Simulation summary

| crystal | space group | case | method | result |
|---|---|---|---|---|
| Ba3CoN3 | P6_3/m, No. 176 | - | HSE06 | calculated band gap 0.32 eV |
| Cs2ZnTiO4 | P21 | - | r²SCAN, static, by perturbation theory | largest static nonlinear optical coefficient d for parallel polarisations 5.74 pm/V; static powder d_eff 4.18 pm/V |
| Sb3AsO6 | P2_1, No. 4 | - | r²SCAN+rVV10 | bulk modulus 21 GPa |
| Zr4C3Br2 | P-3m1, No. 164 | - | r2SCAN | ωp,mid/ωp,max (principal values) 1; planar-surface αs 59 %; luminous transmittance in daylight (200 nm film) 1 %; plasmonic FOM (−Re ε/Im ε) at 555 nm 0.00; reflectance at 555 nm 26 %; polarization contrast in reflectance at 555 nm 20 points |
| Ga2GeSe | I-42d, No. 122 | - | r²SCAN+rVV10 | shear modulus 36 GPa; elastic modulus 90 GPa |
| InNbO2F | P4mm | - | r2SCAN | largest atomic magnetic moment 0.48 μ_B; saturation magnetisation μ_0M_s 0.00 T; spin polarization ratio at the Fermi energy (absolute value) 0.00 %; energy change from FM to the most stable non-FM ordering -16.7 meV per magnetic atom |
| NaV2Te4 | C2/m | (20-1) surface | PBEsol | specific surface energy 0.31 J m⁻² |
| Mg2IrSn | P6_3/mmc, No. 194 | - | r2SCAN | shear modulus 49 GPa; elastic modulus 127 GPa |
| V3Fe2SiN | Fd-3m, No. 227 | non-spin-polarized | r2SCAN | ρ 6.86 g/cm3; atomization energy per atom 5.31 eV per atom; density of states at the Fermi energy 0.90 per eV per atom |
| Mg8Cu2AgIn3 | P4/mmm | spin-orbit: if heavy | r2SCAN | electrical resistivity of a square nanowire 8 nm wide at 300 K (r2SCAN, with any SOC correction) 12.0 μΩ cm |
| CaCdSiS4 | Ama2, No. 40 | - | r²SCAN+rVV10, for one domain at 0 K | absolute c-axis piezoelectric strain coefficient d33 1.9 pC/N |
| Ni2(SeO3)ClF | P2_12_12_1, No. 19 | - | r2SCAN | shear modulus 41 GPa; elastic modulus 103 GPa |
| NiVSi2O7 | P1, No. 1 | - | r²SCAN+U | enthalpy of formation -2.55 eV per atom |
| CaTh2O5 | P2_1/c, No. 14 | - | HSE06 | calculated smallest direct gap 5.67 eV; calculated SOC-corrected band gap 5.54 eV; ρ 8.18 g/cm3; signed distance to the hull of all other phases (positive above) 151 meV atom⁻¹ |
| BiSbCl6 | Pmn2_1, No. 31 | - | r2SCAN | volume 29.5 Å^3/atom |
| HgWSe2 | P-6m2, No. 187 | - | r²SCAN+rVV10 | ρ 9.99 g/cm3; signed distance to the hull of all other phases (positive above) 25 meV atom⁻¹; atomization energy per atom 4.07 eV per atom |